1. orthorhombic La2Pd2AlInGa4 (space group Pmm2, orthorhombic): PBEsol minimum optical phonon frequency ω_min at the Γ point (imaginary modes negative) 53.39 cm-1
2. orthorhombic Sc2MnCuSn4 (space group Amm2, orthorhombic): SevenNet-l3i5 (machine-learned potential) minimum optical phonon frequency ω_min at the Γ point (imaginary modes negative) 24.81 cm-1
3. monoclinic CoPdPt6Ni6 (space group Cm, monoclinic): EAM (force field) minimum optical phonon frequency ω_min at the Γ point (imaginary modes negative) 35.17 cm-1
4. triclinic C3H6N8 (space group P-1, triclinic), at a pressure of 0.5 GPa: rVV10 minimum optical phonon frequency ω_min at the Γ point (imaginary modes negative) 54.73 cm-1
5. orthorhombic Ca2CdTe3 (space group Immm, orthorhombic): LDA minimum optical phonon frequency ω_min at the Γ point (imaginary modes negative) -34.88 cm-1
6. tetragonal MoAl4 (space group I4/m, tetragonal): HSE06 minimum optical phonon frequency ω_min at the Γ point (imaginary modes negative) 206.1 cm-1
7. CSe2 (space group P42/mnm): MACE-MPA-0+D3(BJ) (machine-learned potential) minimum optical phonon frequency ω_min at the Γ point (imaginary modes negative) 34.62 cm-1
8. trigonal InAlAs2 (space group P3m1, trigonal), biaxial ε∥ = -1%, (11-20) plane: HSE06 minimum optical phonon frequency ω_min at the Γ point (imaginary modes negative) 56.52 cm-1